Relaxed structures from a DFT study of these cases:
- an N vacancy with added F near the interface of h-BN on monolayer MoS2
- an N vacancy near the interface of h-BN on monolayer MoS2

They can include metastable forms and reference structures, such as a clean host or a free molecule. Learned potentials proposed many of the starting structures, and made any amorphous part.

A periodic cell (B126Mo26N126S52), relaxed in r2SCAN+rVV10:
330
Lattice="11.4384 0 0 0 19.8119 0 0 0 16.3476" pbc="T T T"
S 2.278 0.056 1.522
S 10.635 0.816 1.522
S 7.556 1.576 1.522
S 4.476 2.34 1.522
S 1.397 3.102 1.522
S 9.756 3.861 1.522
S 6.675 4.624 1.522
S 3.594 5.388 1.522
S 0.518 6.15 1.522
S 8.878 6.912 1.522
S 5.795 7.676 1.522
S 2.715 8.437 1.522
S 11.078 9.199 1.522
S 7.998 9.962 1.522
S 4.916 10.722 1.522
S 1.837 11.482 1.522
S 10.196 12.246 1.522
S 7.116 13.008 1.522
S 4.037 13.767 1.522
S 0.956 14.53 1.522
S 9.313 15.294 1.522
S 6.237 16.056 1.522
S 3.158 16.818 1.522
S 0.075 17.581 1.522
S 8.435 18.343 1.522
S 5.358 19.105 1.522
Mo 8.875 0.308 3.078
Mo 5.797 1.07 3.078
Mo 2.717 1.832 3.078
Mo 11.076 2.593 3.078
Mo 7.995 3.354 3.078
Mo 4.915 4.118 3.078
Mo 1.836 4.88 3.078
Mo 10.196 5.641 3.078
Mo 7.116 6.404 3.078
Mo 4.035 7.167 3.078
Mo 0.957 7.929 3.078
Mo 9.318 8.691 3.078
Mo 6.236 9.453 3.078
Mo 3.156 10.214 3.078
Mo 0.078 10.976 3.078
Mo 8.437 11.738 3.078
Mo 5.356 12.499 3.078
Mo 2.276 13.26 3.078
Mo 10.634 14.024 3.078
Mo 7.555 14.786 3.078
Mo 4.477 15.547 3.078
Mo 1.397 16.31 3.078
Mo 9.754 17.073 3.078
Mo 6.677 17.834 3.078
Mo 3.598 18.597 3.078
Mo 0.517 19.359 3.078
S 2.278 0.056 4.633
S 10.635 0.816 4.633
S 7.556 1.576 4.634
S 4.476 2.34 4.633
S 1.397 3.102 4.633
S 9.756 3.861 4.633
S 6.675 4.624 4.633
S 3.594 5.388 4.633
S 0.518 6.15 4.633
S 8.878 6.912 4.633
S 5.795 7.676 4.633
S 2.715 8.437 4.634
S 11.078 9.199 4.634
S 7.998 9.962 4.633
S 4.916 10.722 4.633
S 1.837 11.482 4.634
S 10.196 12.246 4.633
S 7.116 13.008 4.633
S 4.037 13.767 4.633
S 0.956 14.53 4.634
S 9.313 15.294 4.633
S 6.237 16.055 4.633
S 3.158 16.818 4.633
S 0.075 17.582 4.633
S 8.435 18.343 4.634
S 5.359 19.105 4.634
N 8.553 0.287 7.931
N 6.102 0.76 7.935
N 1.199 8.306 7.937
B 1.472 9.722 7.931
N 2.834 10.193 7.931
N 0.382 10.665 7.935
N 6.918 18.212 7.937
B 7.191 19.628 7.931
B 4.739 0.287 7.958
B 2.289 0.758 7.976
N 3.65 1.23 7.959
B 11.276 1.23 7.962
N 1.199 1.702 7.958
B 8.825 1.703 7.951
B 6.375 2.175 7.96
N 10.187 2.175 7.956
B 3.924 2.646 7.959
N 7.736 2.647 7.972
B 1.472 3.118 7.95
N 5.286 3.118 7.976
N 2.834 3.589 7.952
B 10.459 3.59 7.975
N 0.382 4.062 7.958
B 8.008 4.062 8.014
B 5.558 4.533 8.011
N 9.37 4.534 8.015
B 3.107 5.005 7.967
N 6.919 5.005 8.046
B 0.654 5.477 7.965
N 4.469 5.476 8.004
N 2.017 5.948 7.955
B 9.641 5.949 8.024
N 11.003 6.42 7.989
B 4.741 6.891 8.01
B 2.289 7.363 7.951
N 6.102 7.363 8.047
N 3.652 7.834 7.97
B 11.275 7.835 7.97
B 8.824 8.306 8.023
B 6.374 8.777 8.018
N 10.186 8.778 7.984
B 3.924 9.249 7.959
N 7.735 9.249 8.017
N 5.285 9.72 7.98
B 10.459 10.193 7.958
B 8.008 10.664 7.976
B 5.557 11.136 7.962
N 9.369 11.136 7.959
B 3.106 11.609 7.951
N 6.919 11.608 7.958
B 0.655 12.081 7.96
N 4.468 12.081 7.956
N 2.017 12.553 7.972
B 9.643 12.552 7.959
B 7.191 13.024 7.95
N 11.005 13.024 7.976
B 4.739 13.496 7.975
N 8.553 13.495 7.953
B 2.289 13.968 8.014
N 6.101 13.968 7.958
N 3.651 14.44 8.015
B 11.278 14.439 8.011
N 1.2 14.911 8.046
B 8.826 14.911 7.968
B 6.374 15.383 7.965
N 10.188 15.382 8.004
B 3.922 15.855 8.024
N 7.736 15.854 7.955
N 5.284 16.326 7.99
B 10.46 16.797 8.01
N 0.383 17.268 8.047
B 8.009 17.269 7.952
B 5.556 17.741 7.97
N 9.371 17.74 7.97
B 3.105 18.212 8.024
B 0.655 18.683 8.018
N 4.466 18.684 7.985
N 2.016 19.155 8.017
B 9.643 19.155 7.959
N 11.004 19.626 7.98
B 7.191 6.42 8.056
N 8.553 6.892 8.055
B 1.472 16.326 8.057
N 2.833 16.797 8.056
N 4.739 0.289 11.252
B 8.552 0.289 11.252
N 2.288 0.761 11.252
B 6.1 0.76 11.252
B 3.649 1.232 11.252
N 11.275 1.232 11.252
B 1.198 1.704 11.252
N 8.824 1.704 11.252
N 6.373 2.175 11.252
B 10.186 2.175 11.252
N 3.922 2.647 11.252
B 7.735 2.647 11.252
N 1.471 3.119 11.252
B 5.283 3.119 11.252
B 2.832 3.591 11.252
N 10.458 3.59 11.252
B 0.381 4.062 11.252
N 8.007 4.062 11.252
N 5.556 4.534 11.251
B 9.369 4.534 11.252
N 3.104 5.006 11.251
B 6.917 5.006 11.251
N 0.654 5.477 11.252
B 4.466 5.477 11.251
B 2.015 5.949 11.251
N 9.641 5.949 11.252
N 7.19 6.421 11.251
B 11.003 6.421 11.252
N 4.738 6.893 11.251
B 8.552 6.893 11.251
N 2.287 7.364 11.251
B 6.1 7.364 11.251
B 3.649 7.836 11.251
N 11.275 7.836 11.252
B 1.198 8.308 11.251
N 8.824 8.308 11.251
N 6.373 8.78 11.251
B 10.186 8.78 11.251
N 3.922 9.251 11.251
B 7.735 9.251 11.251
N 1.471 9.723 11.252
B 5.284 9.723 11.251
B 2.832 10.194 11.251
N 10.458 10.195 11.252
B 0.381 10.666 11.252
N 8.007 10.667 11.251
N 5.556 11.138 11.252
B 9.368 11.138 11.252
N 3.105 11.61 11.252
B 6.917 11.61 11.252
N 0.654 12.081 11.252
B 4.466 12.081 11.252
B 2.015 12.553 11.252
N 9.641 12.553 11.252
N 7.19 13.025 11.252
B 11.003 13.025 11.252
N 4.739 13.496 11.252
B 8.552 13.497 11.252
N 2.288 13.968 11.252
B 6.1 13.968 11.252
B 3.649 14.44 11.252
N 11.275 14.44 11.252
B 1.198 14.912 11.252
N 8.824 14.912 11.252
N 6.373 15.383 11.252
B 10.185 15.383 11.252
N 3.922 15.855 11.252
B 7.734 15.855 11.252
N 1.471 16.327 11.252
B 5.283 16.327 11.252
B 2.832 16.799 11.252
N 10.458 16.799 11.252
B 0.381 17.27 11.252
N 8.007 17.27 11.252
N 5.556 17.742 11.252
B 9.369 17.742 11.252
N 3.105 18.214 11.252
B 6.917 18.214 11.252
N 0.653 18.686 11.252
B 4.466 18.686 11.252
B 2.015 19.157 11.252
N 9.641 19.157 11.252
N 7.19 19.629 11.252
B 11.003 19.629 11.252
B 7.189 6.421 14.446
N 8.55 6.893 14.447
B 1.47 16.327 14.447
N 2.831 16.799 14.448
B 4.737 0.289 14.546
B 2.286 0.76 14.527
N 3.648 1.232 14.544
B 11.274 1.232 14.541
N 1.197 1.704 14.545
B 6.372 2.177 14.544
N 10.184 2.177 14.547
B 3.921 2.648 14.544
N 7.734 2.649 14.531
N 5.283 3.12 14.527
B 10.456 3.592 14.529
N 0.38 4.064 14.545
B 8.006 4.064 14.489
B 5.556 4.535 14.492
N 9.367 4.536 14.489
B 3.105 5.007 14.535
N 6.917 5.007 14.457
B 0.652 5.479 14.539
N 4.466 5.478 14.499
N 2.014 5.95 14.548
B 9.639 5.95 14.479
N 11.001 6.422 14.514
B 4.739 6.893 14.493
N 6.1 7.364 14.456
N 3.649 7.836 14.533
B 11.273 7.837 14.533
B 8.822 8.308 14.48
B 6.372 8.779 14.485
N 10.183 8.78 14.519
B 3.921 9.251 14.544
N 7.733 9.251 14.486
N 5.283 9.722 14.523
B 10.456 10.195 14.545
B 8.005 10.666 14.527
B 5.555 11.138 14.541
N 9.367 11.138 14.544
N 6.916 11.61 14.545
B 0.653 12.083 14.544
N 4.465 12.083 14.547
N 2.015 12.555 14.531
B 9.64 12.554 14.544
N 11.002 13.026 14.527
B 4.737 13.498 14.529
B 2.287 13.97 14.489
N 6.099 13.969 14.545
N 3.648 14.442 14.489
B 11.275 14.441 14.492
N 1.198 14.913 14.457
B 8.824 14.912 14.536
B 6.371 15.385 14.539
N 10.186 15.384 14.499
B 3.92 15.856 14.48
N 7.734 15.856 14.549
N 5.281 16.328 14.514
B 10.458 16.799 14.493
N 0.38 17.27 14.456
B 5.554 17.742 14.534
N 9.369 17.742 14.533
B 3.103 18.214 14.48
B 0.652 18.685 14.485
N 4.464 18.686 14.519
N 2.014 19.157 14.486
B 9.64 19.157 14.544
N 11.002 19.628 14.523
N 8.551 0.289 14.572
N 6.099 0.761 14.569
B 8.823 1.705 14.553
B 1.469 3.119 14.553
N 2.832 3.591 14.55
B 2.287 7.365 14.551
N 1.197 8.308 14.566
B 1.469 9.723 14.572
N 2.832 10.195 14.572
N 0.38 10.667 14.569
B 3.104 11.611 14.553
B 7.189 13.025 14.553
N 8.551 13.497 14.551
B 8.006 17.27 14.552
N 6.916 18.214 14.567
B 7.189 19.629 14.573

A periodic cell (B126FMo26N126S52, charge -1), relaxed in r2SCAN+rVV10:
331
Lattice="11.4384 0 0 0 19.8119 0 0 0 16.3476" pbc="T T T"
S 4.562 0.061 1.523
S 1.482 0.822 1.524
S 9.838 1.587 1.529
S 6.761 2.352 1.536
S 3.685 3.112 1.538
S 0.601 3.873 1.538
S 8.956 4.636 1.549
S 11.157 6.914 1.547
S 1.924 9.193 1.542
S 10.276 9.953 1.54
S 7.199 10.712 1.544
S 4.122 11.475 1.535
S 1.04 12.24 1.526
S 9.399 13.002 1.526
S 6.321 13.765 1.524
S 3.239 14.53 1.519
S 0.161 15.294 1.517
S 8.522 16.057 1.517
S 5.441 16.821 1.517
S 2.36 17.583 1.516
S 10.72 18.346 1.517
S 7.641 19.112 1.52
S 5.883 5.394 1.564
S 2.807 6.154 1.551
S 8.078 7.674 1.564
S 5.003 8.432 1.562
Mo 11.159 0.308 3.078
Mo 8.08 1.072 3.083
Mo 5.001 1.833 3.087
Mo 1.922 2.595 3.089
Mo 10.28 3.358 3.095
Mo 7.201 4.12 3.107
Mo 4.123 4.881 3.108
Mo 1.043 5.645 3.102
Mo 9.401 6.407 3.111
Mo 6.322 7.168 3.117
Mo 3.242 7.93 3.108
Mo 0.162 8.693 3.098
Mo 8.521 9.453 3.107
Mo 5.44 10.215 3.104
Mo 2.36 10.978 3.089
Mo 10.72 11.739 3.086
Mo 7.64 12.5 3.087
Mo 4.559 13.264 3.081
Mo 1.479 14.026 3.075
Mo 9.841 14.787 3.075
Mo 6.76 15.55 3.074
Mo 3.679 16.312 3.072
Mo 0.601 17.073 3.071
Mo 8.961 17.836 3.073
Mo 5.881 18.598 3.074
Mo 2.8 19.358 3.075
S 4.56 0.048 4.634
S 1.48 0.808 4.636
S 9.839 1.572 4.64
S 6.76 2.331 4.647
S 3.682 3.093 4.65
S 4.115 11.493 4.646
S 1.04 12.254 4.638
S 9.403 13.014 4.638
S 6.319 13.777 4.636
S 3.236 14.539 4.631
S 0.161 15.298 4.629
S 8.522 16.06 4.629
S 5.439 16.821 4.628
S 2.359 17.579 4.628
S 10.72 18.34 4.629
S 7.64 19.101 4.631
S 0.603 3.861 4.65
S 8.962 4.624 4.659
S 5.882 5.385 4.667
S 2.802 6.152 4.661
S 11.165 6.919 4.658
S 8.084 7.679 4.668
S 4.999 8.441 4.666
S 1.92 9.208 4.653
S 10.285 9.968 4.652
S 7.201 10.729 4.655
N 6.349 7.127 7.836
N 6.348 0.522 7.935
B 6.621 1.939 7.929
N 7.984 2.409 7.94
N 5.53 2.88 7.921
B 8.255 3.827 7.935
B 5.804 4.298 7.899
N 7.166 4.766 7.877
N 4.713 5.239 7.894
B 7.437 6.185 7.881
B 4.989 6.656 7.885
N 8.802 6.654 7.886
B 2.538 7.127 7.935
B 0.085 7.598 7.943
N 3.897 7.599 7.882
N 1.447 8.07 7.929
B 9.072 8.07 7.895
B 6.621 8.54 7.886
N 10.435 8.542 7.911
B 4.171 9.013 7.9
N 7.984 9.015 7.883
B 1.72 9.485 7.921
N 5.532 9.488 7.895
N 3.081 9.959 7.917
B 10.706 9.957 7.925
N 0.63 10.43 7.922
B 8.254 10.428 7.943
N 9.617 10.902 7.945
B 0.902 11.844 7.943
N 1.446 14.674 7.947
B 1.719 16.088 7.943
B 10.705 16.56 7.947
N 0.629 17.033 7.928
B 0.901 18.449 7.948
B 4.986 0.051 7.95
N 8.8 0.051 7.955
B 2.535 0.525 7.983
B 0.085 0.997 8.006
N 3.897 0.995 7.966
N 1.446 1.467 8.021
B 9.073 1.468 7.971
N 10.434 1.938 8.013
B 4.169 2.412 7.964
B 1.719 2.884 8.033
N 3.08 3.354 7.999
B 10.706 3.355 8.023
N 0.63 3.825 8.049
N 9.618 4.296 7.978
B 3.354 4.77 7.965
B 0.903 5.241 8.014
N 2.263 5.712 7.981
B 9.889 5.713 7.955
N 11.252 6.183 7.98
B 5.804 10.899 7.965
B 3.354 11.371 7.958
N 7.166 11.373 7.988
N 4.715 11.844 7.994
N 2.264 12.316 7.957
B 9.888 12.315 7.975
B 7.437 12.785 8.029
N 11.25 12.788 7.955
B 4.987 13.257 8.028
N 8.799 13.259 8.017
B 2.537 13.729 7.973
B 0.084 14.202 7.955
N 3.898 14.202 8.01
B 9.07 14.673 8.005
B 6.62 15.143 8.039
N 10.432 15.146 7.963
B 4.17 15.616 7.999
N 7.981 15.617 8.021
N 5.531 16.088 8.018
N 3.08 16.56 7.958
B 8.253 17.031 7.983
B 5.803 17.503 7.982
N 9.615 17.504 7.954
B 3.352 17.976 7.955
N 7.164 17.974 7.971
N 4.714 18.447 7.958
N 2.263 18.92 7.954
B 9.889 18.92 7.958
B 7.437 19.391 7.95
N 11.251 19.392 7.966
N 6.348 13.73 8.056
N 7.455 6.168 10.952
N 4.959 6.649 10.957
N 6.623 8.571 10.956
N 8.258 3.82 11.142
N 5.803 4.302 11.121
N 3.344 4.766 11.15
B 7.173 4.783 11.065
B 4.708 5.258 11.07
N 9.891 5.708 11.145
B 8.785 6.646 11.067
N 2.524 7.127 11.146
B 3.9 7.586 11.07
N 9.065 8.071 11.123
N 4.17 9.014 11.124
B 7.965 9.017 11.069
B 5.544 9.483 11.069
N 8.257 10.44 11.145
N 5.803 10.912 11.146
N 4.988 0.055 11.25
B 8.8 0.055 11.25
B 6.349 0.532 11.243
B 3.899 1.003 11.246
N 9.073 1.466 11.24
N 6.621 1.942 11.221
B 10.434 1.941 11.243
N 4.17 2.414 11.225
B 7.983 2.416 11.204
N 1.717 2.881 11.243
B 5.533 2.898 11.195
B 3.079 3.36 11.21
N 10.706 3.351 11.229
B 0.627 3.827 11.233
B 9.615 4.298 11.172
N 0.897 5.239 11.219
B 2.26 5.713 11.173
B 11.245 6.183 11.197
N 0.077 7.599 11.211
B 1.441 8.068 11.199
B 10.418 8.538 11.193
N 1.717 9.486 11.221
B 3.087 9.949 11.196
N 10.703 9.958 11.221
B 0.627 10.425 11.236
B 9.613 10.901 11.206
N 3.353 11.373 11.223
B 7.165 11.375 11.172
N 0.901 11.845 11.248
B 4.716 11.844 11.207
B 2.265 12.312 11.245
N 9.89 12.321 11.24
N 7.439 12.795 11.228
B 11.251 12.787 11.25
N 4.987 13.265 11.239
B 8.8 13.262 11.241
B 6.349 13.734 11.24
B 3.898 14.204 11.249
N 7.438 19.395 11.25
N 2.537 0.525 11.253
N 0.085 0.995 11.255
B 1.447 1.47 11.252
B 6.346 7.129 11.324
N 2.536 13.733 11.251
N 0.086 14.206 11.253
B 1.448 14.675 11.253
N 9.074 14.68 11.251
B 10.435 15.148 11.253
N 6.622 15.152 11.251
N 4.17 15.622 11.252
B 7.984 15.622 11.252
N 1.72 16.092 11.252
B 5.532 16.094 11.252
B 3.082 16.565 11.253
N 10.708 16.564 11.253
B 0.631 17.036 11.253
N 8.256 17.037 11.253
N 5.805 17.509 11.252
B 9.618 17.508 11.253
N 3.354 17.98 11.253
B 7.167 17.982 11.252
N 0.903 18.45 11.254
B 4.716 18.454 11.252
B 2.265 18.924 11.254
N 9.89 18.922 11.254
B 11.252 19.394 11.255
F 6.35 7.127 12.78
N 0.625 3.836 14.436
N 6.345 13.73 14.433
B 4.982 0.059 14.536
N 8.795 0.06 14.529
B 2.532 0.533 14.504
N 6.344 0.531 14.548
B 0.081 1.006 14.48
N 3.893 1.004 14.518
N 1.444 1.477 14.463
B 9.067 1.479 14.514
N 10.43 1.949 14.472
B 4.167 2.423 14.531
B 1.717 2.896 14.451
N 3.079 3.367 14.495
B 10.7 3.367 14.468
N 9.61 4.307 14.542
B 0.898 5.251 14.476
N 2.262 5.72 14.534
N 11.243 6.19 14.51
B 0.082 7.603 14.544
N 0.626 10.431 14.546
N 9.61 10.9 14.544
B 3.352 11.37 14.532
N 7.162 11.37 14.533
B 0.898 11.844 14.529
N 4.714 11.84 14.5
N 2.261 12.316 14.518
B 9.882 12.314 14.507
B 7.433 12.783 14.465
N 11.245 12.789 14.522
B 4.984 13.255 14.458
N 8.794 13.26 14.47
B 2.533 13.73 14.508
B 0.079 14.203 14.53
N 3.895 14.202 14.474
N 1.442 14.676 14.54
B 9.066 14.674 14.485
B 6.616 15.145 14.452
N 10.428 15.149 14.528
B 4.166 15.617 14.491
N 7.977 15.62 14.473
B 1.714 16.092 14.549
N 5.527 16.091 14.475
N 3.077 16.563 14.535
B 10.7 16.565 14.547
B 8.249 17.036 14.511
B 5.799 17.507 14.51
N 9.611 17.51 14.54
B 3.348 17.981 14.537
N 7.161 17.981 14.521
B 0.897 18.456 14.545
N 4.71 18.453 14.534
N 2.26 18.927 14.538
B 9.884 18.928 14.532
B 7.433 19.399 14.536
N 11.247 19.401 14.525
B 6.616 1.95 14.565
N 7.978 2.422 14.554
N 5.527 2.893 14.592
B 8.247 3.842 14.611
B 3.356 4.783 14.579
B 9.877 5.723 14.589
B 2.542 7.133 14.604
N 1.446 8.073 14.554
N 10.428 8.544 14.591
B 1.718 9.487 14.562
N 3.081 9.958 14.589
B 10.701 9.957 14.559
B 8.247 10.422 14.602
B 5.802 10.892 14.581
N 0.625 17.038 14.567
B 5.8 4.309 14.703
N 4.711 5.251 14.745
B 9.066 8.073 14.702
B 4.171 9.014 14.698
N 5.532 9.486 14.743
N 7.161 4.779 14.763
N 8.792 6.66 14.752
N 3.898 7.602 14.754
N 7.976 9.015 14.756
B 7.424 6.199 14.888
B 4.997 6.666 14.882
B 6.615 8.532 14.883
N 6.345 7.133 15.159

A periodic cell (B126FMo26N126S52, charge -1), relaxed in r2SCAN+rVV10:
331
Lattice="11.4384 0 0 0 19.8119 0 0 0 16.3476" pbc="T T T"
S 5.031 0.388 1.536
S 1.956 1.149 1.538
S 10.311 1.909 1.538
S 7.226 2.672 1.548
S 9.428 4.95 1.545
S 0.195 7.229 1.541
S 8.547 7.989 1.538
S 5.469 8.748 1.543
S 2.393 9.511 1.534
S 10.749 10.277 1.525
S 7.67 11.038 1.524
S 4.592 11.801 1.523
S 1.51 12.566 1.518
S 9.87 13.33 1.516
S 6.793 14.094 1.516
S 3.712 14.858 1.516
S 0.631 15.619 1.515
S 8.991 16.382 1.516
S 5.911 17.148 1.52
S 2.833 17.909 1.522
S 11.191 18.67 1.523
S 8.108 19.435 1.528
S 4.153 3.429 1.564
S 1.077 4.19 1.551
S 6.348 5.709 1.562
S 3.273 6.468 1.562
Mo 0.193 0.631 3.088
Mo 8.55 1.395 3.094
Mo 5.471 2.156 3.107
Mo 2.393 2.917 3.108
Mo 10.752 3.681 3.101
Mo 7.671 4.443 3.109
Mo 4.592 5.203 3.116
Mo 1.512 5.966 3.108
Mo 9.871 6.729 3.097
Mo 6.791 7.489 3.105
Mo 3.71 8.25 3.103
Mo 0.631 9.014 3.088
Mo 8.99 9.775 3.084
Mo 5.911 10.536 3.086
Mo 2.829 11.3 3.08
Mo 11.189 12.062 3.074
Mo 8.111 12.823 3.073
Mo 5.032 13.586 3.073
Mo 1.95 14.348 3.071
Mo 10.31 15.109 3.071
Mo 7.231 15.872 3.072
Mo 4.152 16.634 3.074
Mo 1.071 17.394 3.075
Mo 9.43 18.156 3.078
Mo 6.351 18.92 3.083
Mo 3.272 19.681 3.087
S 5.03 0.368 4.647
S 1.952 1.129 4.65
S 10.312 1.897 4.65
S 8.556 8.004 4.65
S 2.385 9.529 4.646
S 10.748 10.29 4.637
S 7.674 11.05 4.636
S 4.59 11.813 4.635
S 1.507 12.575 4.631
S 9.87 13.334 4.628
S 6.793 14.095 4.628
S 3.71 14.857 4.628
S 0.63 15.615 4.628
S 8.991 16.375 4.629
S 5.911 17.137 4.631
S 2.831 17.896 4.633
S 11.19 18.657 4.635
S 8.11 19.42 4.64
S 7.233 2.661 4.658
S 4.152 3.422 4.667
S 1.072 4.188 4.661
S 9.435 4.955 4.657
S 6.354 5.715 4.666
S 3.269 6.477 4.665
S 0.19 7.244 4.652
S 5.472 8.765 4.653
N 4.567 5.14 7.835
N 6.201 0.422 7.944
N 3.748 0.893 7.917
B 6.473 1.839 7.938
B 4.022 2.311 7.895
N 5.384 2.779 7.877
N 2.931 3.251 7.886
B 5.655 4.198 7.881
B 3.207 4.669 7.88
N 7.02 4.667 7.887
B 0.755 5.14 7.928
N 2.114 5.612 7.877
B 9.741 5.611 7.94
B 7.29 6.083 7.896
N 11.103 6.083 7.924
B 4.839 6.553 7.887
N 8.653 6.555 7.909
B 2.389 7.026 7.9
N 6.202 7.028 7.885
N 3.75 7.501 7.898
B 11.376 7.498 7.92
N 1.299 7.971 7.919
B 8.924 7.97 7.923
B 6.472 8.44 7.943
N 10.286 8.443 7.921
N 7.834 8.915 7.943
B 10.558 9.856 7.943
N 11.102 12.686 7.947
B 11.375 14.101 7.943
B 8.922 14.573 7.943
N 10.285 15.045 7.927
N 7.833 15.517 7.95
B 3.204 17.876 7.949
N 4.566 18.346 7.934
B 4.839 19.764 7.93
B 2.387 0.424 7.96
B 11.375 0.897 8.031
N 1.297 1.366 7.993
B 8.924 1.368 8.026
N 10.286 1.838 8.047
N 7.835 2.309 7.981
B 1.571 2.783 7.957
B 10.559 3.254 8.009
N 0.481 3.724 7.972
B 8.107 3.725 7.955
N 9.469 4.196 7.978
B 4.022 8.911 7.969
B 1.572 9.384 7.962
N 5.384 9.386 7.99
N 2.933 9.857 7.999
N 0.482 10.329 7.961
B 8.105 10.328 7.971
B 5.655 10.798 8.027
N 9.468 10.801 7.951
B 3.205 11.27 8.031
N 7.016 11.272 8.011
B 0.754 11.742 7.976
N 2.115 12.214 8.013
B 9.74 12.214 7.951
B 7.288 12.685 7.998
B 4.837 13.156 8.035
N 8.649 13.158 7.956
B 2.387 13.628 8
N 6.199 13.629 8.013
N 3.748 14.1 8.016
N 1.298 14.572 7.96
B 6.471 15.044 7.978
B 4.021 15.515 7.98
B 1.57 15.988 7.956
N 5.382 15.987 7.967
N 2.932 16.459 7.957
B 10.557 16.462 7.95
N 0.481 16.933 7.956
B 8.106 16.933 7.959
B 5.655 17.404 7.95
N 9.468 17.405 7.969
N 7.017 17.876 7.958
B 0.753 18.349 7.984
N 2.114 18.819 7.964
B 9.741 18.821 8.01
B 7.29 19.293 7.976
N 11.102 19.292 8.022
N 8.652 19.763 8.019
N 4.566 11.743 8.055
N 5.675 4.18 10.952
N 3.178 4.661 10.953
N 4.843 6.583 10.957
N 6.478 1.832 11.143
N 4.022 2.314 11.12
N 1.564 2.778 11.147
B 5.392 2.795 11.065
B 2.928 3.27 11.067
N 8.111 3.721 11.145
B 7.005 4.658 11.068
N 0.744 5.139 11.143
B 2.119 5.598 11.067
N 7.285 6.083 11.123
N 2.39 7.026 11.123
B 6.185 7.029 11.069
B 3.763 7.495 11.069
N 6.476 8.452 11.145
N 4.023 8.924 11.147
N 2.39 0.426 11.223
B 6.203 0.428 11.205
B 3.753 0.91 11.194
N 11.375 0.893 11.242
B 1.299 1.372 11.208
N 8.926 1.363 11.229
B 10.286 1.839 11.232
B 7.835 2.31 11.172
N 10.556 3.251 11.217
B 0.479 3.725 11.17
B 9.464 4.195 11.196
N 9.736 5.612 11.21
B 11.099 6.08 11.197
B 8.638 6.55 11.192
N 11.375 7.498 11.219
B 1.307 7.961 11.195
N 8.923 7.97 11.22
B 10.285 8.437 11.235
B 7.833 8.914 11.205
N 1.573 9.385 11.223
B 5.385 9.387 11.172
B 2.936 9.856 11.207
N 10.559 9.857 11.247
B 0.485 10.325 11.244
N 8.11 10.333 11.239
N 5.659 10.807 11.227
B 9.471 10.8 11.249
N 3.207 11.277 11.239
B 7.02 11.274 11.24
B 4.569 11.746 11.24
B 2.118 12.216 11.249
N 7.293 12.692 11.25
N 4.842 13.164 11.25
N 5.658 17.407 11.25
N 3.207 17.879 11.249
B 4.569 18.356 11.243
B 2.119 18.827 11.245
N 7.292 19.29 11.24
N 4.84 19.766 11.221
B 8.653 19.765 11.243
B 4.565 5.14 11.323
N 0.756 11.745 11.25
N 9.744 12.218 11.252
B 11.106 12.687 11.252
B 8.655 13.161 11.252
N 2.39 13.634 11.252
B 6.203 13.634 11.251
B 3.752 14.106 11.252
N 11.378 14.104 11.252
B 1.302 14.577 11.252
N 8.928 14.577 11.252
N 6.476 15.05 11.252
B 10.289 15.048 11.253
N 4.024 15.522 11.252
B 7.838 15.52 11.253
N 1.574 15.992 11.252
B 5.386 15.994 11.252
B 2.936 16.466 11.252
N 10.562 16.462 11.254
B 0.485 16.937 11.253
N 8.11 16.934 11.254
B 9.472 17.407 11.255
B 7.02 17.879 11.25
N 0.757 18.349 11.252
N 9.743 18.819 11.255
B 11.105 19.294 11.252
F 4.565 5.137 12.779
N 10.288 1.85 14.435
N 4.569 11.744 14.432
B 2.391 0.437 14.534
B 11.38 0.91 14.452
N 1.304 1.381 14.5
B 8.925 1.381 14.464
N 7.834 2.321 14.538
B 10.561 3.266 14.478
N 0.486 3.735 14.541
N 9.467 4.205 14.511
B 9.745 5.617 14.545
N 10.289 8.445 14.544
N 7.834 8.914 14.543
B 1.577 9.384 14.527
N 5.386 9.384 14.529
N 2.939 9.854 14.494
B 10.561 9.858 14.527
N 0.486 10.331 14.513
B 8.107 10.328 14.507
B 5.657 10.797 14.464
N 9.47 10.803 14.523
B 3.209 11.269 14.454
N 7.018 11.274 14.472
B 0.758 11.745 14.504
N 2.119 12.216 14.47
B 9.742 12.217 14.532
B 7.29 12.689 14.489
N 11.105 12.69 14.538
B 4.84 13.159 14.454
N 8.652 13.163 14.532
B 2.39 13.632 14.489
N 6.201 13.634 14.478
N 3.752 14.105 14.475
B 11.377 14.106 14.548
N 1.301 14.578 14.533
B 8.925 14.579 14.549
B 6.474 15.05 14.514
B 4.023 15.522 14.512
N 7.836 15.524 14.543
B 1.573 15.995 14.536
N 5.385 15.995 14.524
N 2.934 16.467 14.534
B 10.56 16.47 14.542
N 0.484 16.941 14.536
B 8.109 16.942 14.531
B 5.657 17.413 14.535
N 9.471 17.415 14.521
B 3.206 17.886 14.537
N 7.02 17.887 14.526
B 0.756 18.36 14.502
N 4.568 18.357 14.548
N 2.118 18.83 14.519
B 9.744 18.833 14.476
B 7.291 19.306 14.509
N 11.106 19.304 14.461
N 8.654 19.775 14.466
N 6.202 0.436 14.551
N 3.752 0.907 14.595
B 6.471 1.856 14.608
B 1.581 2.797 14.586
B 8.102 3.737 14.586
B 0.766 5.147 14.609
N 11.109 6.088 14.557
N 8.653 6.559 14.59
B 11.381 7.501 14.561
N 1.305 7.972 14.585
B 8.925 7.972 14.557
B 6.471 8.437 14.598
B 4.027 8.906 14.575
N 10.288 15.052 14.567
B 4.841 19.776 14.565
B 4.025 2.324 14.706
N 7.017 4.674 14.747
B 7.29 6.087 14.698
B 2.395 7.029 14.696
N 6.201 7.029 14.75
N 3.756 7.5 14.738
N 5.386 2.793 14.762
N 2.936 3.265 14.752
N 2.123 5.616 14.757
B 5.649 4.214 14.886
B 3.222 4.681 14.886
B 4.84 6.546 14.879
N 4.57 5.148 15.158
